Crystal & Method & Remark & Result \\
\hline
P-3m1 Ta2C(10-10) on P-1 Ca2V2O7(001) & r2SCAN+rVV10 & - & shortest interatomic distance across the interface 1.96 Å; interface dipole Δ -1.48 eV \\
InOCl/PdS$_{2}$ vdW heterojunction & r2SCAN+rVV10 with HSE06 band edges & this method failed a lab check: barrier for holes & valence band offset of PdS$_{2}$ with respect to InOCl 2.52 eV \\
AlAsP (12.5% P)–AlPSb (50% Sb) heterointerface grown on GaAs(001) & HSE06 + SOC & - & conduction band offset of AlP$_{0.5}$Sb$_{0.5}$ with respect to AlAs$_{0.875}$P$_{0.125}$ -0.0478 eV; valence band offset of AlAs$_{0.875}$P$_{0.125}$ with respect to AlP$_{0.5}$Sb$_{0.5}$ -0.758 eV; calculated band gap of AlAs$_{0.875}$P$_{0.125}$ 1.97 eV; calculated band gap of AlP$_{0.5}$Sb$_{0.5}$ 1.17 eV \\
WSe$_{2}$(0001) (P6$_{3}$/mmc)/ZnGa$_{2}$O$_{4}$(111) (Fd$\bar{3}$m) & r2SCAN+rVV10 with HSE06 band edges & - & valence band offset of WSe$_{2}$ with respect to ZnGa$_{2}$O$_{4}$ 0.324 eV; conduction band offset of WSe$_{2}$ with respect to ZnGa$_{2}$O$_{4}$ -2.68 eV \\